Calculated properties

wurtzite ZnO (P63mc), Ag on Zn's site next to N on O's site, charge +2, spin 1, about Cs symmetry, nucleus: Zn with 4 O at 1.92 to 2.11 Å, 2.89 Å from the atom with the most spin, mean of 2 alike by HSE06 => ⁶⁷Zn electric quadrupole coupling e²qQ/h 40.7 MHz, asymmetry of the EFG tensor 0.15, local spin population from Voronoi analysis 0.013 electrons, spin-up minus spin-down s occupation in the atom's PAW sphere 0.002 electrons, PAW-sphere p spin population of the atom 0.006 electrons, d contribution to the site's PAW-sphere spin magnetisation 0.006 electrons
wurtzite aluminum nitride (P63mc), complex formed by Ga replacing Al and Zn replacing Al (GaAl–ZnAl), charge +1, spin 1, about Cs symmetry, nucleus: Zn with 4 N at 1.92 to 2.15 Å, part of the defect, 2.15 Å from the atom with the most spin by PBEsol on HSE06 geometries => ⁶⁷Zn electric quadrupole coupling e²qQ/h -34.9 MHz, local spin population from Voronoi analysis 0.114 electrons
IGZO (P2/m), Rh replacing Ga (RhGa), Ga and Zn ordered in rows, charge -1, spin 1/2, about Cs symmetry, nucleus: Zn with 4 O at 1.95 to 1.99 Å, 3.14 Å from the atom with the most spin, mean of 2 alike by r²SCAN on HSE06 geometries (remark: the sign means little, as η is near 1) => ⁶⁷Zn electric quadrupole coupling e²qQ/h 7.53 MHz
cubic indium(III) oxide, complex formed by Ti replacing In and Zn replacing In (TiIn–ZnIn), charge +1, spin 1/2, on the In site with 6 O at a mean 2.19 Å and the In site with 6 O at a mean 2.19 Å, about C1 symmetry, nucleus: Zn with 4 O at 1.98 to 2.13 Å, part of the defect, 2.68 Å from the atom with the most spin by PBEsol on HSE06 geometries (remark: a lower, rearranged state exists) => ⁶⁷Zn electric quadrupole coupling e²qQ/h -7.74 MHz, local spin population from Voronoi analysis 0.019 electrons